Simulation summary

When NiBaGe2 (space group #166) is calculated with MACE-MPA-0 (machine-learned potential), the formation energy from the elements is -0.48 eV per atom.

We ran HSE06 hybrid DFT on MoGeO4(110) surface (space group #109) (4.5 Å film) and found that its calculated direct band gap is 3.199 eV and its largest on-site spin moment is 0.000 μB.

We ran HSE06 hybrid DFT on a (100) film of Zr2Co2Sn (about 11 Å thick (on the ordered crystal's own axes), with Fe for the outermost Co) and found that its total magnetic moment per atom is 0.52 μB per atom.

When Cd4As5P3 (space group #1) is calculated with HSE06 hybrid DFT, the mean interatomic distance between arsenic and its 2 nearest neighbouring atoms is 2.350 Å.

When a neutral germanium-site vacancy (VGe) (site 2 of 5) in Sn3Si3CGe5 (space group #8) (36-atom cell, from the pure elements) is calculated with PET-OMat-S (machine-learned potential), the defect formation enthalpy ΔHf is 2.85 eV.

We ran DFT (PBEsol) on a neutral lanthanum-site vacancy (VLa) in InPt3La2Si4 (space group #115) (30-atom cell) and found that its N(E) within ~0.4 eV of EF is 0.353 states/eV per atom.

We ran HSE06 hybrid DFT on Ga4CdP4S (space group #8) and found that its volume is 21.2 Å³/atom.

When a (100) surface slab of HfScMg (about 8 Å thick, with Zn for the outermost Mg) is calculated with r2SCAN meta-GGA, the N(E) within ~0.2 eV of EF is 1.133 states/eV per atom.

When Sn2Mg2Ca2Ba(10-11) surface (space group #166) (4.3 Å film) is calculated with HSE06 hybrid DFT, the calculated band-gap energy is 0.00 eV.

We ran DFT (PBEsol) on Hf2YCa3As6(010) surface (space group #12) (5.9 Å film) and found that its γ_surf is 1.32 J/m².

We ran r²SCAN+rVV10+SOC on Sn6V6Hf(10-11) surface (space group #191) (8.3 Å film) (remark: doubtful: it includes the strain energy of another functional's geometry) and found that its γ_surf is 1.72 J/m².

When a neutral yttrium-site vacancy (v_Y) in VYOSe2 (space group #12) (30-atom cell) is calculated with r2SCAN meta-GGA, the average outward displacement of the defect's nearest neighbors is 0.191 Å and the largest host-atom relaxation distance is 0.229 Å.

We ran r²SCAN+D3(BJ)-ATM on Zn2CdS3(10-10) surface (space group #157) (11.7 Å film) and found that its electron affinity (EA) is 3.64 eV.

When substitutional K on the Ti site in anti-rutile NTi2 (sublattice concentration 1/16) is calculated with HSE06 hybrid DFT, the N(E) within ~0.4 eV of EF is 0.400 states/eV per atom.

When a silver atom occupying a palladium lattice site (AgPd) in GaNiPd (space group #129) (1 in 8) is calculated with AM05, the N(E) within ~0.4 eV of EF is 0.638 states/eV per atom.

We ran DFT (PBEsol) on PbLi2F6 (space group #162) and found that its electron effective mass m* is 0.84 m_0.

We ran r²SCAN+rVV10 on Pt2Sc3(10-10) surface (space group #164) (15.7 Å film) and found that its N(E) within ~0.2 eV of EF is 0.717 states/eV per atom.

We ran HSE06 hybrid DFT on a (10-10) surface slab of Fe2Ge (about 11 Å thick, with Ni for the outermost Fe) and found that its total magnetic moment per atom is 1.57 μB per atom.

When the (11-20) surface of Pt2AuZn7 (space group P3m1) (6.4 Å film) is calculated with HSE06 hybrid DFT, the calculated band-gap energy is 0.00 eV.

When AlRu3NbTi (space group #38) is calculated with PET-MAD-S 1.6 (machine-learned potential), the bulk elastic modulus is 195 GPa.

We ran DFT-LDA on SnNiMn(110) surface (space group #216) (4.1 Å film) (remark: doubtful: it includes the strain energy of another functional's geometry) and found that its γ_surf is 1.56 J/m².

We ran r2SCAN meta-GGA on Ga2In3PAs4(010) surface (space group #8) (8.3 Å film) and found that its γ_surf is 0.62 J/m².

When Ta8PdIr23 (space group P4/mmm) is calculated with r²SCAN+SOC, the N(E) within ~0.4 eV of EF is 0.368 states/eV per atom.

When a gallium atom occupying a lead lattice site (GaPb) in PbPdTi (space group #216) (1 in 8) is calculated with PET-OMat-S (machine-learned potential), the substitutional energy is -0.53 eV.

We ran HSE06 hybrid DFT on Ag5NaAs2S8 (space group #6) and found that its median optical transition energy is 6.005 eV.

We ran r²SCAN+rVV10 on AlAg2Y(110) surface (space group #225) (4.8 Å film) and found that its calculated band-gap energy is 0.00 eV.

When a neutral lanthanum-site vacancy (VLa) in AuLaSi (space group #186) (24-atom cell, from the pure elements) is calculated with HSE06 hybrid DFT (remark: doubtful: it includes the strain energy of another functional's geometry), the defect formation enthalpy ΔHf is 4.70 eV.

We ran DFT-LDA on Zr2Sc2Se3S3 (space group #6) (remark: doubtful: it includes the strain energy of another functional's geometry) and found that its energy relative to the composition-weighted average of ScZrSe3 and ScZrS3 in their P-6c2 forms is 2.612 meV per atom.

When SnIn2(100) surface (space group #12) (10.0 Å film) is calculated with DFT (PBEsol), the γ_surf is 0.48 J/m².

When a hafnium atom occupying a titanium lattice site (HfTi) in W7Ti (space group #229) (1 in 4) is calculated with MS-B86bl, the N(E) within ~0.4 eV of EF is 0.437 states/eV per atom.

When a neutral native nitrogen interstitial (N_i) in GaScY6N8 (space group #10) (32-atom cell, from the pure elements) is calculated with r²SCAN+SOC, the defect formation enthalpy ΔHf is 1.73 eV.

We ran r2SCAN meta-GGA on a gallium atom occupying a boron lattice site (Ga_B) in W2VB2 (space group #127) (1 in 12) and found that its N(E) within ~0.4 eV of EF is 0.426 states/eV per atom.